Within r2SCAN meta-GGA, BaIn2Sn6 (space group Immm) is found to have a n(Sn 5s) per atom summed over filled states of 1.6, a barycentre of the filled part of the Sn 5s band referenced to the Fermi energy of -7.05 eV, a n(Sn 5p) per atom summed over filled states of 2.6 and a barycentre of the filled part of the Sn 5p band referenced to the Fermi energy of -3.00 eV.

Within r2SCAN meta-GGA, WRu3 (space group Pmmn) is found to have a n(W 5d) per atom summed over filled states of 4.8, a barycentre of the filled part of the W 5d band referenced to the Fermi energy of -2.86 eV, a n(Ru 4d) per atom summed over filled states of 7.2 and a barycentre of the filled part of the Ru 4d band referenced to the Fermi energy of -2.90 eV.

Br₆InRbZn₂ (space group C2/c) was studied in r2SCAN+rVV10, where its n(Rb 4p) per atom summed over filled states equals 6.0, its occupied Rb 4p band center relative to the valence band maximum equals -9.91 eV, its n(Zn 3d) per atom summed over filled states equals 10, its occupied Zn 3d band center relative to the valence band maximum equals -6.12 eV, its n(In 5s) per atom summed over filled states equals 1.9 and its occupied In 5s band center relative to the valence band maximum equals -2.09 eV.

Within r2SCAN meta-GGA, IrKO₈P₂ (space group C2/m) is found to have a n(O 2p) per atom summed over filled states of 4.9 and an occupied O 2p band center relative to the valence band maximum of -3.64 eV.

BaIrO₆Pd (space group P312) was studied in r2SCAN meta-GGA, where its n(O 2p) per atom summed over filled states equals 4.9 and its occupied O 2p band center relative to the valence band maximum equals -3.35 eV.

Within r2SCAN meta-GGA, AlBa₂Ga₇ (space group P4̄m2) is found to have a n(Ba 5p) per atom summed over filled states of 5.9, a barycentre of the filled part of the Ba 5p band referenced to the Fermi energy of -13.73 eV, a n(Ga 4s) per atom summed over filled states of 1.1, a barycentre of the filled part of the Ga 4s band referenced to the Fermi energy of -6.47 eV, a n(Ga 4p) per atom summed over filled states of 2.3 and a barycentre of the filled part of the Ga 4p band referenced to the Fermi energy of -3.23 eV.

AgRbSe (space group P6₃/mmc) was studied in r2SCAN+rVV10, where its n(Rb 4p) per atom summed over filled states equals 6.0, its occupied Rb 4p band center relative to the valence band maximum equals -11.37 eV, its n(Ag 4d) per atom summed over filled states equals 9.9, its occupied Ag 4d band center relative to the valence band maximum equals -4.09 eV, its n(Se 4p) per atom summed over filled states equals 5.1 and its occupied Se 4p band center relative to the valence band maximum equals -2.41 eV.

AlLa₃Ni₈ (space group R3m) was studied in r2SCAN meta-GGA, where its n(Al 3p) per atom summed over filled states equals 2.1 and its barycentre of the filled part of the Al 3p band referenced to the Fermi energy equals -3.41 eV.